DFT results

Calculations on cubic LiNi2O4 (P4_332, #212) with r2SCAN+U with the gap of HSE06, with independent particles yield an Im(ñ) of the film at 365 nm of 0.69 and a film refractive index at 365 nm of 3.51.
With r2SCAN with the gap of HSE06, with independent particles, we obtain for Bi2SnS4 (R-3m) an Im(ñ) of the film at 365 nm of 3.22 and a film refractive index at 365 nm of 4.06.
Calculations on half-Heusler LiCdSb with r2SCAN+rVV10 with the gap of HSE06, with independent particles yield an Im(ñ) of the film at 365 nm of 1.83 and a film refractive index at 365 nm of 3.93.
Calculations on monoclinic wolframite-type CuWO4 with r2SCAN+U with the gap of HSE06, with independent particles yield an Im(ñ) of the film at 365 nm of 0.07 and a film refractive index at 365 nm of 2.71.